First-principles data

wurtzite AlN [P63mc], vacancy of Al next to a vacancy of N, charge +1, spin 1/2, about C1 symmetry, nucleus: Al with 4 N at 1.86 to 1.89 Å, 1.86 Å from the atom with the most spin / r²SCAN on HSE06 geometries / quadrupole coupling eQVzz/h of ²⁷Al -3.04 MHz / net spin on the atom (in its Voronoi cell) -0.001 electrons
alpha-Al2O3, N_O-H_i, charge +1, spin 1/2, about C1 symmetry, nucleus: Al with 5 O at 1.82 to 2.01 Å and 1 N at 2.18 Å, 2.18 Å from the atom with the most spin / DFT-HSE06 / quadrupole coupling eQVzz/h of ²⁷Al 4.72 MHz / field-gradient asymmetry η 0.62 / net spin on the atom (in its Voronoi cell) 0.005 electrons / net s spin on the atom (in its PAW sphere) -0.002 electrons / net d spin on the atom (in its PAW sphere) 0.003 electrons